First-principles data

crystal & symmetry & case & theory & remark & result \\
\hline
Zn2V3MnO8 & R-3m & +1.5% biaxial strain in the (0001) plane, other dimensions held & MACE-MPA-0 (machine-learned potential) & - & energy relative to the unstrained cell 5.308 meV/atom; mean in-plane stress, positive in tension 4.845 GPa \\
Al3BNP3 & Cm & +2% biaxial strain in the (010) plane & PET-MAD-S 1.6 (machine-learned potential) & - & energy relative to the unstrained cell 9.044 meV/atom; mean in-plane stress, positive in tension 4.484 GPa \\
SnAu2H8 & P-1 & -1.6% uniaxial strain along [100] & r2SCAN+D3(BJ) & - & energy relative to the unstrained cell 0.386 meV/atom; uniaxial stress, positive in tension -0.497 GPa \\
Pb7S3SeTe3 & R3m & -1.5% biaxial strain in the (10-10) plane & r2SCAN meta-GGA & - & energy relative to the unstrained cell 3.576 meV/atom; mean in-plane stress, positive in tension -1.249 GPa \\
ordered BaZn3.5Cd0.5 & P-4m2 & -2% uniaxial strain along [110] & SevenNet-0 (machine-learned potential) & - & energy relative to the unstrained cell 0.501 meV/atom; uniaxial stress, positive in tension -0.341 GPa \\
Ni3Pt4Cu & P4/mmm & +2% uniaxial strain along [001] & HSE06 hybrid DFT & doubtful & energy relative to the unstrained cell 2.566 meV/atom; uniaxial stress, positive in tension 2.756 GPa \\
hexagonal SrNiO3 & P63/mmc & +2.4% biaxial strain in the (11-20) plane, other dimensions held & r2SCAN meta-GGA & - & energy relative to the unstrained cell 11.24 meV/atom; mean in-plane stress, positive in tension 5.974 GPa \\
MgSc2Fe & P4/mmm & -2% biaxial strain in the (001) plane & TM & - & energy relative to the unstrained cell 7.436 meV/atom; mean in-plane stress, positive in tension -2.930 GPa \\
Ru3Pt & Imm2 & +1.5% shear strain between [100] and [010] & SevenNet-l3i5 (machine-learned potential) & - & energy relative to the unstrained cell 0.697 meV/atom; shear stress 1.034 GPa \\
Y2AuPd3 & P4mm & +1.5% uniaxial strain along [100] & HSE06 hybrid DFT & - & energy relative to the unstrained cell 0.919 meV/atom; uniaxial stress, positive in tension 0.923 GPa \\
Ba3Sn5 & Cmcm & +2% biaxial strain in the (001) plane & SG4 & - & energy relative to the unstrained cell 5.619 meV/atom; mean in-plane stress, positive in tension 1.359 GPa \\
tetradymite-type Sb2SeTe2 & R-3m & -3% biaxial strain in the (11-20) plane & r2SCAN+D3(BJ) & - & energy relative to the unstrained cell 13.48 meV/atom; mean in-plane stress, positive in tension -2.492 GPa \\
PbSnMgTe3 & Imm2 & +2% biaxial strain in the (100) plane & vdW-DF2 & - & energy relative to the unstrained cell 4.762 meV/atom; mean in-plane stress, positive in tension 1.008 GPa \\
Cu7Sn3 & C2/m & +1.5% uniaxial strain along [001] & PET-OMat-S (machine-learned potential) & - & energy relative to the unstrained cell 0.331 meV/atom; uniaxial stress, positive in tension 0.416 GPa \\
Ag4WO5 & I4/m & +1% biaxial strain in the (001) plane & PET-OMat-S (machine-learned potential) & - & energy relative to the unstrained cell 0.737 meV/atom; mean in-plane stress, positive in tension 0.762 GPa \\
Ru3Ir & P3m1 & -3.6% biaxial strain in the (0001) plane, other dimensions held & PET-OMAD-S (machine-learned potential) & - & energy relative to the unstrained cell 98.14 meV/atom; mean in-plane stress, positive in tension -36.22 GPa \\
Pt2Al & Pmma & -1% biaxial strain in the (100) plane & MACE-MPA-0 (machine-learned potential) & - & energy relative to the unstrained cell 3.216 meV/atom; mean in-plane stress, positive in tension -3.471 GPa \\
HgInAs & C2/m & +2.4% uniaxial strain along [001] & MACE-MPA-0 (machine-learned potential) & doubtful & energy relative to the unstrained cell 0.900 meV/atom; uniaxial stress, positive in tension 0.426 GPa \\
Rh3Co13 & Cmm2 & +1% biaxial strain in the (010) plane & SevenNet-0 (machine-learned potential) & - & energy relative to the unstrained cell 2.450 meV/atom; mean in-plane stress, positive in tension 3.378 GPa \\
ZrPtGe & Pnma & +1% biaxial strain in the (001) plane & PET-OMat-S (machine-learned potential) & - & energy relative to the unstrained cell 2.984 meV/atom; mean in-plane stress, positive in tension 2.680 GPa \\
Ni2Au3CuSn6 & P-31m & +1% biaxial strain in the (0001) plane, other dimensions held & DFT (PBEsol) & - & energy relative to the unstrained cell 2.470 meV/atom; mean in-plane stress, positive in tension 2.148 GPa \\
cubic strontium stannate & Pm-3m & -1.5% biaxial strain in the (111) plane & rigid-ion Morse (force field) & - & energy relative to the unstrained cell 5.886 meV/atom; mean in-plane stress, positive in tension -4.764 GPa \\
Ga2B3N5 & Cm & +0.75% biaxial strain in the (010) plane & r2SCAN meta-GGA & - & energy relative to the unstrained cell 1.818 meV/atom; mean in-plane stress, positive in tension 5.275 GPa \\
double perovskite strontium aluminum niobate & - & +0.75% biaxial strain in the (111) plane & r2SCAN+rVV10 & - & energy relative to the unstrained cell 1.652 meV/atom; mean in-plane stress, positive in tension 2.980 GPa \\
Mg3ZnO4 & Pmmm & +2% biaxial strain in the (100) plane & rSCAN & - & energy relative to the unstrained cell 8.598 meV/atom; mean in-plane stress, positive in tension 7.395 GPa \\
Y3ScGa2Se6 & Cm & +1.6% biaxial strain in the (100) plane, other dimensions held & PET-OMAD-S (machine-learned potential) & - & energy relative to the unstrained cell 4.714 meV/atom; mean in-plane stress, positive in tension 1.945 GPa \\
Sr2CaBr6 & C2/m & -0.75% uniaxial strain along [001] & PET-OMAD-S+D3(BJ) (machine-learned potential) & - & energy relative to the unstrained cell 0.208 meV/atom; uniaxial stress, positive in tension -0.278 GPa \\
Ag2GeSTe2 & Cmc2_1 & -0.8% uniaxial strain along [100] & PET-OMAD-S+D3(BJ) (machine-learned potential) & - & energy relative to the unstrained cell 0.197 meV/atom; uniaxial stress, positive in tension 0.125 GPa \\
Ba3Y4O9 & R3 & -2.4% biaxial strain in the (0001) plane & PET-MAD-S 1.6 (machine-learned potential) & doubtful & energy relative to the unstrained cell 14.46 meV/atom; mean in-plane stress, positive in tension -5.820 GPa \\
PbTi3O7 & P21/m & +3% uniaxial strain along [010], other dimensions held & PET-OMat-S (machine-learned potential) & - & energy relative to the unstrained cell 9.132 meV/atom; uniaxial stress, positive in tension 7.409 GPa \\
Sc6MgZnO2 & Fm-3m & +1.6% biaxial strain in the (110) plane, other dimensions held & PET-OMat-S (machine-learned potential) & - & energy relative to the unstrained cell 5.983 meV/atom; mean in-plane stress, positive in tension 3.312 GPa \\
K2CuAuCl6 & I4/mmm & +0.5% biaxial strain in the (001) plane & r2SCAN meta-GGA & - & energy relative to the unstrained cell 0.092 meV/atom; mean in-plane stress, positive in tension 0.260 GPa \\